Simulation summary

According to HSE06, Ba4P3 (Pbam) has a theoretical least direct gap of 1.49 eV and a theoretical band gap with spin-orbit coupling of 1.36 eV.